Computed values

[r²SCAN] InGaZnO4 in the amorphous phase, O atom (bonded to 1 In, 1 Ga and 1 Zn; 3.96 Å from the defect) at interstitial H (charge +1; as a hydroxyl; nearest metals In at 2.5 Å, Ga at 2.6 Å, Ga at 2.7 Å, Zn at 2.7 Å and In at 3.0 Å) (remark: such values missed their lab check; a learned potential made the glass): ¹⁷O quadrupolar coupling constant C_Q = 4.50 MHz, quadrupolar asymmetry parameter ηQ = 0.09